First-principles data

According to r2SCAN meta-GGA, cubic BN (F-43m) with C/(C+N) = 1.56% (1.3×10²¹ cm⁻³) (neutral dopants in a periodic supercell, lattice constants fixed at the undoped r2SCAN values, 3m site symmetry, without SOC) (remark: not checked against measurements; another form is close in energy, and other methods may prefer it) has a shift on doping of the fourth-lowest level into which the valence band edge splits (minority spin) of 0.909 eV and a spectral weight of the fourth-lowest level into which the valence band edge splits (minority spin) of 12 %.